Calculated properties

Compound; Symmetry; Case; Functional; Remark; Result
AuIn3As2Te2; P-4m2; face: (0 0 1); r2SCAN; -; "share of the equilibrium shape on its main form of face 90 %; elongation of the equilibrium shape 1; share of the equilibrium shape on {001} 90 %"
Ba2B2O5; P-1; -; r2SCAN; -; "share of the equilibrium shape on its main form of face 33 %; flatness of the equilibrium shape 1.5; elongation of the equilibrium shape 1.06"
PbGd8O13; R-3m; -; r2SCAN; -; "share of the equilibrium shape on its main form of face 86 %; elongation of the equilibrium shape 1"
TlGd4Al3Ta2O16; Pc; -; r2SCAN+rVV10; -; share of the equilibrium shape on its main form of face 69 %
Rb4Mg2S5; P1; -; r2SCAN+rVV10; -; "share of the equilibrium shape on its main form of face 26 %; flatness of the equilibrium shape 1.18"
Cu2HgSnTe3Se; Cm; -; r2SCAN+rVV10; 25% if the elements aren't told apart; share of the equilibrium shape on its main form of face 16 %
RbSc15O4; P-6m2; -; PBEsol; -; "share of the equilibrium shape on its main form of face 78 %; elongation of the equilibrium shape 1; formation energy of a 5 nm particle -1.054 eV per atom"
Fe3CoGa; Cm; -; r2SCAN; 45% if the elements aren't told apart; share of the equilibrium shape on its main form of face 16 %
CsK3Mg4F12; Cmcm; -; r2SCAN; -; "share of the equilibrium shape on its main form of face 77 %; flatness of the equilibrium shape 6.56; elongation of the equilibrium shape 1.03; sphericity of the equilibrium shape 0.53; formation energy of a 5 nm particle -3.507 eV per atom"
K2NaSrCaY3Mn4O16; P1; -; r2SCAN; -; share of the equilibrium shape on its main form of face 66 %
MgTi3N4; Cmmm; -; r2SCAN; 100% if the elements aren't told apart; share of the equilibrium shape on its main form of face 66 %
CsK2Pd4Sn2; Fmm2; -; PBEsol; -; "share of the equilibrium shape on its main form of face 70 %; flatness of the equilibrium shape 4.25; elongation of the equilibrium shape 1.1; sphericity of the equilibrium shape 0.64; formation energy of a 5 nm particle -0.260 eV per atom"
RbSc2Ti3N6; P-3m1; face: (0 1 4); r2SCAN; -; "share of the equilibrium shape on its main form of face 64 %; elongation of the equilibrium shape 1; sphericity of the equilibrium shape 0.63; formation energy of a 5 nm particle -1.649 eV per atom; share of the equilibrium shape on {014} 36 %"
ordered Ti10Sn0.5Ge0.5S18; P3m1; -; r2SCAN; -; "share of the equilibrium shape on its main form of face 73 %; flatness of the equilibrium shape 6.13; elongation of the equilibrium shape 1; formation energy of a 5 nm particle -1.437 eV per atom"
Sc4C2SBr; P-6m2; -; r2SCAN; -; "share of the equilibrium shape on its main form of face 55 %; elongation of the equilibrium shape 1; formation energy of a 5 nm particle -1.249 eV per atom"
CsY14Zr7Ni14Si14Cl14; P-3; -; r2SCAN+rVV10; -; "share of the equilibrium shape on its main form of face 88 %; flatness of the equilibrium shape 13.29; elongation of the equilibrium shape 1"
InSbTe3; Pnma; -; r2SCAN+rVV10; -; "share of the equilibrium shape on its main form of face 50 %; elongation of the equilibrium shape 1.27"
RbHf4N5; R-3m; -; PBEsol; -; "share of the equilibrium shape on its main form of face 64 %; elongation of the equilibrium shape 1; sphericity of the equilibrium shape 0.63"
ordered Ge0.5Si1.5WO7; P2; -; r2SCAN; -; share of the equilibrium shape on its main form of face 76 %
ordered Cs0.5Li0.5Mg3B7F28; P-3; -; r2SCAN; -; "share of the equilibrium shape on its main form of face 72 %; elongation of the equilibrium shape 1"
ZrTiNb2N5; Cm; -; r2SCAN; 49% if the elements aren't told apart; share of the equilibrium shape on its main form of face 36 %
Ca2Th2AsSe3; I4/mmm; face: (0 0 1); r2SCAN+rVV10; 100% if the elements aren't told apart; share of the equilibrium shape on its main form of face 65 %
ordered K0.5Na0.5CaGd2AlTiO8; Cmm2; -; r2SCAN; -; "share of the equilibrium shape on its main form of face 70 %; elongation of the equilibrium shape 1; formation energy of a 5 nm particle -3.260 eV per atom"
Ba16Hf8S35; P1; -; r2SCAN+rVV10; -; share of the equilibrium shape on its main form of face 54 %
TaW7; P4/mmm; -; r2SCAN; 51% if the elements aren't told apart; share of the equilibrium shape on its main form of face 34 %
V5O9; C2/m; -; r2SCAN; -; "share of the equilibrium shape on its main form of face 28 %; elongation of the equilibrium shape 1.02; formation energy of a 5 nm particle -2.460 eV per atom"
MgTi2N3; C2/m; -; r2SCAN; 100% if the elements aren't told apart; share of the equilibrium shape on its main form of face 67 %
TiW2Si3O14; C2; -; r2SCAN; -; share of the equilibrium shape on its main form of face 83 %
KIn3Ga2O8; R-3m; -; r2SCAN; with most of the surface rearranged; "share of the equilibrium shape on its main form of face 36 %; elongation of the equilibrium shape 1"
In9Se8; R-3m; -; r2SCAN+rVV10; -; "share of the equilibrium shape on its main form of face 72 %; elongation of the equilibrium shape 1; formation energy of a 5 nm particle -0.479 eV per atom"
TlSi15As; P3m1; -; r2SCAN; -; "share of the equilibrium shape on its main form of face 91 %; flatness of the equilibrium shape 18.69; elongation of the equilibrium shape 1"
Cu3Si; Pmmn; -; r2SCAN; 31% if the elements aren't told apart; share of the equilibrium shape on its main form of face 18 %